Computed values

Crystal, Case, Theory, Remark, Initial-state ΔBE(O 1s) vs. the O mean in the defect-free film [eV], "ΔEB(O 1s, initial state) with respect to the same site in the defect-free cell [eV]"
am-InGaZnO4, "O atom (bonded to 1 In and 2 Ga; 2.66 Å from the defect) at an O vacancy holding two H (charge +2; as one H on metal and a hydroxyl; the missing O was bonded to 1 In, 1 Ga and 1 Zn; nearest metals Zn at 1.9 Å, Ga at 2.0 Å, In at 2.5 Å, Ga at 2.7 Å and Ga at 3.1 Å)", DFT-r2SCAN, "not checked against measurements; a learned potential made the glass; without the cell's charged background, about 0.2 eV higher per unit of positive charge; with the core hole its sign may differ", 0.35, 0.55